DFT results

Calculations on Ga$_{\mathrm{Ge}}$ (site 2 of 2) in ordered Hf$_{0.5}$Zr$_{0.5}$GeO$_{4}$ (No. 6) (on 1 of 8 sublattice sites) with DFT-r2SCAN (remark: doubtful) yield a net spin moment of the cell of 0.369 μB and a largest spin moment on one atom of 0.027 μB.